DFT results

- low-density a-InGaZnO4 model with ρ = 4.75 g·cm⁻³, O atom (bonded to 1 In and 2 Ga; 3.74 Å from the defect) at interstitial H (charge -1; as H on metal; nearest metals Zn at 1.7 Å, In at 2.1 Å, Zn at 2.9 Å, In at 2.9 Å and Ga at 3.3 Å): HSE06 on r²SCAN geometries (remark: such values missed their lab check; a learned potential made the glass; usually not the lowest form at this charge) ¹⁷O quadrupolar coupling constant C_Q 5.66 MHz
- Hf5Rh2In4 in Pbam, r2SCAN structure, axes c < a < b: DFT (r2SCAN) areal ballistic conductance for transport normal to the (111) plane 0.332 ×10¹⁵ S/m²
- the reaction SiClCH2CHCH2* → CH2CHCH2* + SiCl* on Ni/Si-terminated NiSi(111): harmonic transition-state theory on r²SCAN+rVV10//rev-vdW-DF2 (remark: the same calculation in rev-vdW-DF2 missed its lab check on barriers) log10 of the backward rate constant in site⁻¹ s⁻¹ at 300 °C and unit coverages -3.5
- monoclinic hafnia in P21/c, no. 14, C-for-O substitution paired with a C-for-O substitution (CO–CO), in its lowest form at each charge: DFT (r2SCAN) (remark: not checked against measurements) ΔV_rel (q = +1, EF = EV) 2.1 Å3, relaxation volume ΔV_rel of the +1 charge state, Fermi energy at the conduction band edge 2.9 Å3
- O vacancy near the amorphous Al2O3/amorphous InGaZn4O7 interface, 1.4 Å into the amorphous InGaZn4O7 from interface 2, total charge +1, reaction: H in the O vacancy → the vacancy + H on a nearby anion: DFT (r2SCAN) (remark: one path at one site in one model; not checked against measurements) forward energy barrier 1.69 eV
- amorphous ternary oxide containing indium and gallium in a mole ratio of 3 to 1, O atom (bonded to 3 In; to 4 In without the defect; 3.57 Å from the defect) at interstitial H (charge -1; as a hydroxyl; nearest metals In at 2.4 Å, In at 2.5 Å, In at 2.6 Å, Ga at 2.9 Å and In at 2.9 Å): LAK on r²SCAN geometries (remark: such values missed their lab check; a learned potential made the glass; it may ionize in a larger cell; metals trap two of the electrons, and in HSE06 such forms are almost never as stable as charge +1) ¹⁷O quadrupolar coupling constant C_Q 4.73 MHz
- AlN(0001) with three NH2 and one NH3 per four surface Al atoms, reaction N-H* + HfI4 → N-HfI3* + HI, 1.00 nm² cell: r²SCAN+rVV10 (remark: not checked against measurements; the adsorbed by-product has given its proton to another atom; the polar slab has an unscreened field) adsorbed-product state energy with respect to the isolated reactants -1.56 eV, by-product desorption energy 0.46 eV
- bare Co(0001), ordered monolayer of the carboxylic acid C13H26O2 (R-COOH → RCOO* + ½ H2, R = dodecyl), 4.76 molecules per nm², 1 per cell: optB88-vdW on rev-vdW-DF2 geometries (remark: not checked against measurements; noisy by about 0.05 eV) work function of the unfunctionalized surface 5.24 eV
- low quartz (silica), Sn-for-Si substitution paired with a Mg-for-Si substitution (SnSi–MgSi), net spin 2 μB at charge +2 and 1 μB at charge +1, in a metastable form at charge +1: DFT (r2SCAN) (remark: it has rearranged away from the named sites; the same atoms are lower as another defect; one charge would lose its carrier to a band; such values missed their lab check) effective vibrational energy ħΩ of the charge +2 state along the +2/+1 configuration coordinate 27 meV, lattice relaxation energy in charge state +1, starting from the relaxed structure of charge state +2 1.07 eV, HR factor, q = +1, starting at the q = +2 geometry 26, effective vibrational energy ħΩ of the charge +1 state along the +2/+1 configuration coordinate 32 meV, FWHM at 0 K of the luminescence from electron capture by a centre of charge +2 0.59 eV
- the reaction CH2C(C)CH2* → CH2C(C)CH* + H* on Mo(111): rev-vdW-DF2 (remark: not checked against measurements) reaction energy for separately adsorbed reactants and products -0.40 eV
- ruthenium aluminide (RuAl) in Pm-3m, no. 221, free-standing 2.95 nm thick (110) film, 14 atomic layers, with 7.9 N atoms/nm² adsorbed in an ordered layer on the top face: PBEsol on rescaled r²SCAN geometries (remark: this method missed its lab check on elements' work functions) electron work function W, mean of the top and bottom sides 5.26 eV
- wurtzite gallium nitride in P63mc, no. 186, Sb-for-N substitution (SbN), charge +1, spin 1/2, about C1 symmetry, nucleus: Ga with 4 N at 1.92 to 1.96 Å, 5.01 Å from the atom with the most spin: hybrid DFT (HSE06) e²qQ/h for ⁶⁹Ga -11.9 MHz, nuclear quadrupole coupling asymmetry η 0.82, Voronoi atomic spin population ρ 0.007 electrons, s contribution to the site's PAW-sphere spin magnetisation 0.001 electrons, spin-up minus spin-down p occupation in the atom's PAW sphere 0.005 electrons, d-orbital spin population in the atom's PAW sphere 0.003 electrons